Simulation summary

crystal, space group, method, result
V6WGe, "Amm2, No. 38", r2SCAN, mean Bader charge on vanadium atoms 0.39 e; mean Bader charge on tungsten atoms -1.14 e; mean Bader charge on germanium atoms -1.21 e
K4Cu3(HAsO4)2(AsO4)2, "P2_1/c, No. 14", r²SCAN+U, mean Bader charge on potassium atoms 0.88 e; mean Bader charge on copper atoms 1.27 e; mean Bader charge on hydrogen atoms 0.65 e; mean Bader charge on arsenic atoms 2.79 e; mean Bader charge on oxygen atoms -1.24 e